Simulation summary

| Formula | Symmetry | Method | Remark | Average altermagnetic spin splitting (HSE06) [eV] |
|---|---|---|---|---|
| Cs2TlNiBr3Cl3 | I4/mmm | DFT-HSE06 | - | 0.032 |
| KMn2Cu2AsSe2 | P4mm | a study of an altermagnet's splitting in HSE06 (with r2SCAN's k-mesh correction) | from a coarse k-mesh | 0.176 |
| Li2Fe3O5 | Cmcm | a test of r2SCAN+U's magnetic order (no splitting calculated) | - | 0.000 |
| LaMoO3 | Pnma | a study of an altermagnet's splitting in HSE06 (with r2SCAN+U's k-mesh correction) | from a coarse k-mesh | 0.011 |
| Y2MnFeO6 | P2_1/c | a test of r2SCAN's magnetic order (no splitting calculated) | not an altermagnet | 0.000 |
| Ba2Sr2MnFeTa2O12 | P-4m2 | DFT-HSE06 | - | 0.244 |
| Sn2MoO6 | Cc | a test of r2SCAN+U's magnetic order (no splitting calculated) | not an altermagnet | 0.000 |
| ScOsO4 | P21/c | a test of r2SCAN's magnetic order (no splitting calculated) | not an altermagnet | 0.000 |
| V4O5 | P4_1 | DFT-HSE06 | - | 0.046 |
| V2SF4 | P4/nmm | DFT-HSE06 | - | 0.009 |
| Co2VO5 | C2/c | DFT-HSE06 | - | 0.119 |
| YbPaO3 | Pnma | a test of r2SCAN's magnetic order (no splitting calculated) | not an altermagnet, but too close in energy to one to be ranked | 0.000 |
| orthorhombic GdAlO3 | - | a test of r2SCAN's magnetic order (no splitting calculated) | not an altermagnet | 0.000 |
| Fe4O5 | C2 | DFT-HSE06 | - | 0.043 |
| BiBeRuO5 | P-1 | a test of r2SCAN's magnetic order (no splitting calculated) | not an altermagnet, but too close in energy to one to be ranked | 0.000 |
| AgCoF5 | C2/c | DFT-HSE06 | - | 0.022 |